Task: estimate the PBEsol on HSE06 geometries result for the complex formed by substitutional La on the Hf site and substitutional La on the Zr site in HfZrO4 (hafnium zirconate) in Pc, No. 7 (polar orthorhombic phase, Hf and Zr in alternate (001) planes, charge -1, spin 1/2, about C1 symmetry, nucleus: Zr with 7 O at 2.03 to 2.26 Å, 2.26 Å from the atom with the most spin) (remark: this charge is never the stable one; the defect's images may have set the spin's place; the isotropic part is numerically unsure by about 3 MHz; the isotropic part lacks core polarization).
Answer: isotropic component of the ⁹¹Zr hyperfine tensor 3.55 MHz